At the r2SCAN+U level, U2O2Cl5 (Cmmm) shows a net spin moment of 0.0 μB per atom.